Simulation summary

Ti₃Sr₄O₁₀ in I4/mmm, tetragonal, (001) in-plane biaxial strain of -0.5%; PET-OMAD-S (machine-learned potential); volume 12 Å³/atom
IrTaSr in P4/nmm, tetragonal; DFT (PBEsol); phonon-limited resistivity at 300 K 18 μΩ cm
Ni₄ZrHfB₄ in Cmmm, orthorhombic, +3.6% [001]/[010] shear strain; optB88-vdW; density of states within about 0.2 eV of the Fermi level 0.549 states/eV per atom
GaI₂ in C2/m, monoclinic; rVV10; formation energy -0.8 eV/atom
HgAg₂GeS₄ in I4̄2m, tetragonal, (001) in-plane biaxial strain of -3%; hybrid DFT (HSE06); volume 23 Å³/atom
GaPtCa₂O₆ in R3̄, rhombohedral; hybrid DFT (HSE06); density of states within about 0.4 eV of the Fermi level 0.321 states/eV per atom; shear modulus (Hill average) 42.00 GPa; Young's modulus (Hill average) 116.9 GPa; highest zone-centre vibration of the computed cell 764.5 cm⁻¹; Poisson's ratio (Hill average) 0.392; longitudinal speed of sound in a polycrystal 6.029 km/s
Ni₆Ru₃WMo₂ in C2/m, monoclinic; DFT (r2SCAN); volume 12 Å³/atom
SnTiZnMgO₆ in R3, rhombohedral; r²SCAN+D3(BJ); hole mass (harmonic mean over directions) 1.510 m_e; highest zone-centre vibration of the computed cell 686.6 cm⁻¹; energy of mixing from Zn2TiSnO6 and Mg2TiSnO6 in the R3 structure -8.302 meV/atom
W₃HfB₄ in Pmm2, orthorhombic; rev-vdW-DF2; density of states within about 0.2 eV of the Fermi level 0.331 states/eV per atom
PtNi2Al in I-4m2; EAM (force field) (remark: without LO-TO splitting); highest zone-center phonon frequency 316 cm-1
ZnMg₃O₄ in Pm3̄m, cubic, (001) in-plane biaxial strain of -1%; DFT (LDA); energy relative to the unstrained cell 2.140 meV/atom; mean in-plane stress, positive in tension -3.852 GPa
Al₇Ag in P4/mmm, tetragonal; HSEsol; volume 16 Å³/atom
Y₅C in R3̄m, rhombohedral; optPBE-vdW; density of states within about 0.2 eV of the Fermi level 1.144 states/eV per atom
InSn₃O in Pm3̄m, cubic, (001) in-plane biaxial strain of -2%; DFT (PBEsol); volume 22 Å³/atom
SbGa3NAs3 in Pm; MACE-MPA-0 (machine-learned potential) (remark: doubtful: it relaxed to a cell whose proportions differ from the given one's by over 8%); shear modulus (Hill average) 16.15 GPa; Young's modulus (Hill average) 43.80 GPa; Poisson's ratio (Hill average) 0.356; longitudinal speed of sound in a polycrystal 3.670 km/s; transverse speed of sound in a polycrystal 1.736 km/s; elastic Debye temperature 207.3 K
Zr₃Se₄Te₂ in P3̄m1, trigonal; rev-vdW-DF2 (remark: without LO-TO splitting); highest zone-center phonon frequency 247 cm-1
VTaCN in Imm2, orthorhombic; DFT (r2SCAN); density 10.70 g/cm³; mean distance to the nearest neighbour 2.159 Å; lattice constant a 2.792 Å; lattice constant b 2.859 Å; lattice constant c 10.04 Å; mean distance from the V site to its 6 nearest neighbours 2.150 Å
InAgNi₂ in P4/mmm, tetragonal; SevenNet-l3i5 (machine-learned potential); elastic constant C44 59.78 GPa; Poisson's ratio (Hill average) 0.356; longitudinal speed of sound in a polycrystal 4.330 km/s; transverse speed of sound in a polycrystal 2.050 km/s; elastic Debye temperature 278.2 K
SrGe₂Br₃Cl₃ in Cm, monoclinic; SCAN+rVV10 (remark: doubtful: the cells may differ in a second way, such as a distortion that only some of them made, so their differences needn't come from the stated change); formation energy -1.4 eV/atom
BaSe₃ in P4/mbm, tetragonal; HLE16 (remark: doubtful); mean electronic relative permittivity 10.51; long-wavelength refractive index (mean over directions) 3.242
MnP-type WP; SCAN; density of states within about 0.2 eV of the Fermi level 0.354 states/eV per atom
SnCa₂GeSe₄ in P2/m, monoclinic, (001) in-plane biaxial strain of -1.5%; DFT (r2SCAN); lattice constant a 7.128 Å; lattice constant b 4.112 Å; lattice constant c 7.350 Å; density 4.784 g/cm³; mean distance to the nearest neighbour 2.924 Å; shortest distance from Ca to its first shell of neighbours 2.913 Å
Ag₂Y₂Sr₃O₅Se₂ in I4/mmm, tetragonal; hybrid DFT (HSE06); calculated smallest direct gap 2.126 eV
AuK₃S₂ in R3̄c, rhombohedral; DFT (r2SCAN); highest zone-centre vibration of the computed cell 344.1 cm⁻¹